Computed values

wurtzite BeO (P63mc), Zn migration by the interstitial mechanism, path: the lowest for long-range travel within one plane, charge 0; HSE06 (remark: a rival form or path lies close; not checked against measurements); migration volume (positive if pressure raises the barrier): 1.9 Å³; slope of the migration barrier with tensile biaxial strain in the (001) plane: 30 meV/%; slope of the migration barrier with tensile strain under uniaxial stress along [100] (minimum over orientations): -21 meV/%; slope of the migration barrier with tensile strain under uniaxial stress along [100] (maximum over orientations): 31 meV/%
zinc-blende ZnS (F-43m, cubic), substitutional Rh impurity at the Zn site (Rh_Zn); DD-RSH-CAM; zero phonon line (hole capture at charge -1): 2.86 eV; relaxation energy (hole capture at charge -1): 0.46 eV; mean phonon energy (hole capture at charge -1): 24 meV; lower bound on the Huang Rhys factor (hole capture at charge -1): 19.4; classical barrier to nonradiative capture (hole capture at charge -1): 3.11 eV; emission peak if radiative (hole capture at charge -1): 2.39 eV